Simulation summary

When ordered AlZrSe<sub>1.5</sub>S<sub>1.5</sub> [Pm] is calculated with DFT (PBEsol), the V/N is 20.4 Å^3/atom.
When Al<sub>3</sub>Ga<sub>2</sub>BAs<sub>6</sub> [Cm] (+2.4% biaxial strain in the (010) plane) is calculated with AM05, the hole effective mass (harmonic mean over directions) is 0.141 m_e.
When Ga<sub>7</sub>P<sub>2</sub>Bi<sub>2</sub>Sb<sub>3</sub> [R3m] (at 6 GPa) is calculated with DFT (r2SCAN), the volumetric strain is -8.463 %.
We ran r2SCAN+rVV10 on Bi<sub>2</sub>NiZr<sub>6</sub> [P-62m] and found that its formation energy from the elements is -0.47 eV/atom.
When SrTa2P2O11 [Cm] is calculated with DFT (PBEsol), the conduction-band effective mass is 0.90 m_e.
When CuNiSrSi [P6<sub>3</sub>mc] is calculated with DFT (PBEsol), the DOS within ~0.2 eV of E<sub>F</sub> is 0.444 states/eV per atom.
We ran rSCAN on Cu<sub>2</sub>CaGeS<sub>4</sub> [I-42m] and found that its formation energy from the elements is -0.87 eV/atom.
When Ag<sub>3</sub>Mn [Pm-3m] is calculated with hybrid DFT (HSE06) (remark: not the ground state), the magnetic moment per atom is 1.19 μB/atom.